| compound | system | theory | remark | result |
|---|---|---|---|---|
| amorphous InGaZnO4 | In atom (bonded to 4 O and 1 H; to 6 O without the defect; 1.91 Å from the defect) at an O vacancy holding one H (charge -1; as H on metal; the missing O was bonded to 3 In and 1 Zn; nearest metals In at 2.1 Å, Zn at 2.3 Å, In at 2.5 Å, In at 2.8 Å and Ga at 3.0 Å) | r2SCAN | not checked against measurements; a learned potential made the glass; it may ionize in a larger cell; metals trap two of the electrons, and in HSE06 such forms are almost never as stable as charge +1; includes a lasting rearrangement of the glass; without the cell's charged background, about 0.2 eV higher per unit of positive charge; with the core hole its sign may differ | In 1s binding energy shift in the initial-state approximation, relative to the In mean in the pristine film 0.35 eV; defect-induced initial-state shift in the In 1s binding energy of the same atom 0.43 eV |
| 4H-SiC | C-site vanadium, 4H polytype, quasi-cubic C site, neutral charge state with 3 unpaired electrons, V relaxed off-site into an interstitial–vacancy-like pair, defect concentration 1 × 10²⁰ cm⁻³ | PBEsol (partly with r2SCAN force constants) + T-matrix and Boltzmann transport | the same calculation in r2SCAN missed its lab check; leaves out scattering by the defect's spin or reorientation; from a small supercell, whose images affect the defect strongly | κL (⊥ c, 300 K) 158 W/m-K; c-axis lattice thermal conductivity κL at 300 K 150 W/m-K |
| interstitial F atom at the Σ9 (221)[11̄0] symmetric tilt boundary of CsCl-structured NiAl | solute coverage of one atom per 0.74 nm² | RPBE | not checked against measurements; the cut leaves faces that lie above the crystal's plain ones | Rice-Wang change in work of separation per solute atom, solute left in its as-cleaved position (negative if embrittling) -1.78 eV |
| amorphous oxide of In and Zn in the atomic ratio 1:3 | 15 O atoms (those within 4 Å of the defect) at an O vacancy holding two H (charge 0; as two H on metals; the missing O was bonded to 3 In and 1 Zn; nearest metals In at 2.1 Å, Zn at 2.1 Å, In at 2.2 Å, In at 2.6 Å and Zn at 2.9 Å) | r2SCAN | not checked against measurements; a learned potential made the glass | average initial-state O 1s core-level binding energy shift relative to the same atoms in the defect-free structure -0.04 eV |